* rutile-type TiO2 with 2 Sc and 2 Ta substituted on the Ti sublattice per 8-formula-unit cell, lowest arrangement found, stress-free, space group Ima2, the ideal rutile cell's axes a ≤ b: GGA-PBEsol (remark: not checked against measurements; functionals disagree on whether it's polar; undoped rutile TiO2 comes out much too soft; includes local shifts around the defects) average a-axis polar displacement of titanium atoms 0.000 Å, site-averaged Ti polar displacement δb 0.000 Å, average c-axis polar displacement of titanium atoms 0.049 Å
* rutile-type TiO2 with 1 Al and 1 Ta substituted on the Ti sublattice per 8-formula-unit cell, lowest-energy configuration found, (110) film epitaxially strained to MoO2, space group Cm, axes of the ideal rutile cell with a ≤ b: LDA (remark: not checked against measurements; for one orientation of the dopants; undoped rutile TiO2 comes out much too soft; includes local shifts around the defects) average a-axis polar displacement of titanium atoms 0.003 Å, site-averaged Ti polar displacement δb 0.003 Å, average c-axis polar displacement of titanium atoms 0.021 Å
* (Al, F) co-doped rutile TiO2 with 1 Al replacing Ti and 1 F replacing O in 16 formula units, minimum-energy configuration among those examined, no residual stress, sp. gr. Cm, rutile parent-cell axes (a ≤ b): LDA (remark: not checked against measurements; undoped rutile TiO2 comes out much too soft; includes local shifts around the defects) average a-axis polar displacement of titanium atoms 0.013 Å, site-averaged Ti polar displacement δb 0.013 Å, average c-axis polar displacement of titanium atoms 0.015 Å
* anatase polymorph of TiO2 with 1 Y and 1 V incorporated substitutionally at Ti sites for every 8 formula units, lowest arrangement found, stress-free, space group Cmm2, the ideal anatase cell's axes a ≤ b: LDA (remark: not checked against measurements; functionals give different space groups; includes local shifts around the defects) average a-axis polar displacement of titanium atoms 0.000 Å, site-averaged Ti polar displacement δb 0.000 Å, average c-axis polar displacement of titanium atoms 0.004 Å
* Zn-substituted perovskite SrTiO3 (1 Zn on Sr sites per 8 formula units), stress-free, space group Amm2, pseudocubic axes a ≤ b ≤ c: GGA-PBEsol (remark: not checked against measurements; omits the quantum motion that keeps real SrTiO3 non-polar; includes local shifts around the defects) average a-axis polar displacement of titanium atoms 0.000 Å, site-averaged Ti polar displacement δb 0.116 Å, average c-axis polar displacement of titanium atoms 0.116 Å
* Sc/Cl co-substituted anatase TiO2 with 2 Sc on the Ti sublattice and 2 Cl on the O sublattice per 8 f.u., most stable of the configurations tested, unstressed, P1 space group, axes in the ideal anatase setting with a ≤ b: r2SCAN+rVV10 (remark: not checked against measurements; includes local shifts around the defects) average a-axis polar displacement of titanium atoms 0.088 Å, site-averaged Ti polar displacement δb 0.011 Å, average c-axis polar displacement of titanium atoms 0.001 Å, point-charge polarization with formal ionic charges 3.9 μC/cm2
* TiO2:Ce (rutile, 1 Ce_Ti in 8 f.u.), stress-free, space group P1, the ideal rutile cell's axes a ≤ b: LDA (remark: not checked against measurements; functionals disagree on how polar it is; undoped rutile TiO2 comes out much too soft; includes local shifts around the defects) average a-axis polar displacement of titanium atoms 0.005 Å, site-averaged Ti polar displacement δb 0.014 Å, average c-axis polar displacement of titanium atoms 0.005 Å
* SrTiO3-based perovskite alloy with 2 La on the Sr sublattice and 2 Sc on the Ti sublattice per 8 formula units, 1 SQS, stress = 0, SG Cc, pseudocubic a ≤ b ≤ c: LDA (remark: not checked against measurements; its symmetry isn't settled; omits the quantum motion that keeps real SrTiO3 non-polar; includes local shifts around the defects) average a-axis polar displacement of titanium atoms 0.046 Å, site-averaged Ti polar displacement δb 0.046 Å, average c-axis polar displacement of titanium atoms 0.067 Å
* Ca-substituted perovskite BaTiO3 (1 Ca on Ba sites per 8 formula units), equilibrium R3m lattice, pseudocubic axes a, b, c from shortest to longest: r2SCAN+rVV10 (remark: not checked against measurements; functionals give different space groups; includes local shifts around the defects) average a-axis polar displacement of titanium atoms 0.103 Å, site-averaged Ti polar displacement δb 0.103 Å, average c-axis polar displacement of titanium atoms 0.103 Å
* perovskite SrTiO3 supercell of 8 formula units with 1 Ti replaced by Zn and another 2 by Nb, most stable configuration found, fully relaxed, P1 symmetry, pseudocubic a ≤ b ≤ c: r2SCAN+rVV10 (remark: not checked against measurements; functionals give different space groups; omits the quantum motion that keeps real SrTiO3 non-polar; includes local shifts around the defects) average a-axis polar displacement of titanium atoms 0.027 Å, site-averaged Ti polar displacement δb 0.022 Å, average c-axis polar displacement of titanium atoms 0.052 Å
* (La, Cl) co-doped rutile TiO2 with 2 La replacing Ti and 2 Cl replacing O in 8 formula units, lowest-energy configuration found, relaxed to zero stress, space group P1, parent rutile axes with a ≤ b: GGA-PBEsol (remark: not checked against measurements; the rutile cell is probably only metastable; the rutile cell is partly reconstructed; undoped rutile TiO2 comes out much too soft; includes local shifts around the defects) average a-axis polar displacement of titanium atoms 0.075 Å, site-averaged Ti polar displacement δb 0.068 Å, average c-axis polar displacement of titanium atoms 0.102 Å, point-charge polarization with formal ionic charges 18.1 μC/cm2
* perovskite CaTiO3 with 2 interstitial H and 1 Ca vacancy in 8 formula units, lowest arrangement found, stress-free, space group P1, pseudocubic axes a ≤ b ≤ c: r2SCAN+rVV10 (remark: not checked against measurements; includes local shifts around the defects) average a-axis polar displacement of titanium atoms 0.028 Å, site-averaged Ti polar displacement δb 0.039 Å, average c-axis polar displacement of titanium atoms 0.100 Å
* rutile-structured TiO2 with 2 scandium substituted for titanium and 1 missing oxygen atom per 8 formula units, lowest-energy configuration found, (101) film coherently strained to RuO2, space group P1, ideal rutile axes: r2SCAN+rVV10 (remark: not checked against measurements; undoped rutile TiO2 comes out much too soft; includes local shifts around the defects) average a-axis polar displacement of titanium atoms 0.048 Å, site-averaged Ti polar displacement δb 0.047 Å, average c-axis polar displacement of titanium atoms 0.001 Å, point-charge polarization with formal ionic charges 7.1 μC/cm2
* (Y, F) co-doped rutile TiO2 with 2 Y replacing Ti and 2 F replacing O in 8 formula units, lowest-energy configuration found, relaxed to zero stress, space group P1, parent rutile axes with a ≤ b: GGA-PBEsol (remark: not checked against measurements; the rutile cell is partly reconstructed; undoped rutile TiO2 comes out much too soft; includes local shifts around the defects) average a-axis polar displacement of titanium atoms 0.033 Å, site-averaged Ti polar displacement δb 0.008 Å, average c-axis polar displacement of titanium atoms 0.011 Å, point-charge polarization with formal ionic charges 6.5 μC/cm2
* rutile-structured TiO2 with 2 scandium substituted for titanium and 1 missing oxygen atom per 8 formula units, -2% biaxially strained (110) film, most stable arrangement identified, orthorhombic Imm2, axes as in ideal rutile, taking a ≤ b: GGA-PBEsol (remark: not checked against measurements; for one orientation of the dopants; undoped rutile TiO2 comes out much too soft; includes local shifts around the defects) average a-axis polar displacement of titanium atoms 0.076 Å, site-averaged Ti polar displacement δb 0.076 Å, average c-axis polar displacement of titanium atoms 0.000 Å, point-charge polarization with formal ionic charges 10.1 μC/cm2
* perovskite CaTiO3 with 4 Sn for Ti in 8 formula units, one quasi-random cell, stress-free, space group P1, pseudocubic axes a ≤ b ≤ c: LDA (remark: not checked against measurements; includes local shifts around the defects) average a-axis polar displacement of titanium atoms 0.016 Å, site-averaged Ti polar displacement δb 0.045 Å, average c-axis polar displacement of titanium atoms 0.041 Å
* Al-doped anatase TiO2 with 4 Al substituting for Ti and 2 oxygen vacancies per 12 formula units, space group P1, single quasi-random configuration, relaxed stress-free cell, referred to ideal anatase axes with a ≤ b: GGA-PBEsol (remark: not checked against measurements; an anion lies between two sites, so this means little; includes local shifts around the defects) average a-axis polar displacement of titanium atoms 0.001 Å, site-averaged Ti polar displacement δb 0.142 Å, average c-axis polar displacement of titanium atoms 0.104 Å, point-charge polarization with formal ionic charges 23.8 μC/cm2
* perovskite SrTiO3 containing 1 Sr vacancy and 2 interstitial H per 8 formula units, lowest-energy configuration found, zero stress, space group Pm, pseudocubic axes with a ≤ b ≤ c: GGA-PBEsol (remark: not checked against measurements; omits the quantum motion that keeps real SrTiO3 non-polar; includes local shifts around the defects) average a-axis polar displacement of titanium atoms 0.062 Å, site-averaged Ti polar displacement δb 0.000 Å, average c-axis polar displacement of titanium atoms 0.133 Å
* rutile TiO2 with 2 La for Ti and 1 O vacancy in 8 formula units, lowest arrangement found, stress-free, space group P1, the ideal rutile cell's axes a ≤ b: LDA (remark: not checked against measurements; the rutile cell is probably only metastable; the rutile cell is partly reconstructed; undoped rutile TiO2 comes out much too soft; includes local shifts around the defects) average a-axis polar displacement of titanium atoms 0.033 Å, site-averaged Ti polar displacement δb 0.023 Å, average c-axis polar displacement of titanium atoms 0.047 Å, point-charge polarization with formal ionic charges 7.9 μC/cm2
* rutile TiO2 with 2 Ti replaced by Sr and 2 oxygen vacancies in a supercell of 8 formula units, lowest-energy configuration found, relaxed to zero stress, space group P1, parent rutile axes with a ≤ b: LDA (remark: not checked against measurements; the rutile cell is probably only metastable; the rutile cell is partly reconstructed; functionals give different forms of the rutile cell; undoped rutile TiO2 comes out much too soft; includes local shifts around the defects) average a-axis polar displacement of titanium atoms 0.013 Å, site-averaged Ti polar displacement δb 0.000 Å, average c-axis polar displacement of titanium atoms 0.052 Å, point-charge polarization with formal ionic charges 18.5 μC/cm2
* zinc-doped TiO2 anatase (1 Zn in place of titanium and 1 vacant oxygen site in 16 formula units), minimum-energy configuration among those sampled, fully optimized, Pm symmetry, axes as in undistorted anatase, ordered a ≤ b: GGA-PBEsol (remark: not checked against measurements; includes local shifts around the defects) average a-axis polar displacement of titanium atoms 0.000 Å, site-averaged Ti polar displacement δb 0.005 Å, average c-axis polar displacement of titanium atoms 0.007 Å
* rutile TiO2, (101) film at +2% biaxial strain, space group P1, the ideal rutile cell's axes: GGA-PBEsol (remark: not checked against measurements; undoped rutile TiO2 comes out much too soft) average a-axis polar displacement of titanium atoms 0.001 Å, site-averaged Ti polar displacement δb 0.001 Å, average c-axis polar displacement of titanium atoms 0.000 Å, point-charge polarization with formal ionic charges 0.3 μC/cm2
* anatase TiO2 with 1 Y for Ti and 1 interstitial H in 8 formula units, lowest arrangement found, stress-free, space group P1, the ideal anatase cell's axes a ≤ b: LDA (remark: not checked against measurements; includes local shifts around the defects) average a-axis polar displacement of titanium atoms 0.019 Å, site-averaged Ti polar displacement δb 0.035 Å, average c-axis polar displacement of titanium atoms 0.044 Å
* 8-formula-unit perovskite SrTiO3 cell containing 1 Ga in place of Ti and 1 H on interstitial sites, most stable configuration found, fully relaxed, P1 symmetry, pseudocubic a ≤ b ≤ c: GGA-PBEsol (remark: not checked against measurements; functionals disagree on whether it's polar; omits the quantum motion that keeps real SrTiO3 non-polar; includes local shifts around the defects) average a-axis polar displacement of titanium atoms 0.016 Å, site-averaged Ti polar displacement δb 0.090 Å, average c-axis polar displacement of titanium atoms 0.023 Å